Simulation summary

With PBEsol, we obtain for the La2MgSi2S2 (10-14) surface in R-3m a WF of 3.52 eV.